First-principles data

SrCuBi [P6̄m2, #187] / r²SCAN / near-Fermi-level density of states (DOS, window half-width ≈ 0.2 eV): 0.220 states/eV per atom / average v_F: 3.719 10⁵ m/s / Voigt–Reuss–Hill shear modulus: 28.40 GPa / polycrystalline Young's modulus (Hill): 70.82 GPa / elastic stiffness constant C11: 106.9 GPa / elastic stiffness constant C12: 40.57 GPa
In₃AsSb₂ [Cm, #8] / HSE06 / near-Fermi-level density of states (DOS, window half-width ≈ 0.2 eV): 0.341 states/eV per atom
In₄Bi [P3̄m1, #164] / WC / near-Fermi-level density of states (DOS, window half-width ≈ 0.2 eV): 0.418 states/eV per atom
SnAsTe₃ [P2₁/m, #11] / GAM / near-Fermi-level density of states (DOS, window half-width ≈ 0.2 eV): 0.448 states/eV per atom
Mo₂CrN [P6₃/mmc, #194] / PBEsol / near-Fermi-level density of states (DOS, window half-width ≈ 0.2 eV): 1.020 states/eV per atom / degree of spin polarisation around E_F: -14.59 % / maximum spin magnetic moment on a single atom: 1.271 μ_B
Ce₃Co₂Zn₂ [C2/m, #12] / r²SCAN / near-Fermi-level density of states (DOS, window half-width ≈ 0.2 eV): 1.631 states/eV per atom
TiCo4Cu [F-43m] / WC / near-Fermi-level density of states (DOS, window half-width ≈ 0.2 eV): 1.336 states/eV per atom / degree of spin polarisation around E_F: -61.95 % / maximum spin magnetic moment on a single atom: 1.087 μ_B
TaMnAu₆ [C2/m, #12] / r2SCAN+rVV10 / near-Fermi-level density of states (DOS, window half-width ≈ 0.2 eV): 0.397 states/eV per atom / degree of spin polarisation around E_F: -12.93 % / maximum spin magnetic moment on a single atom: 4.417 μ_B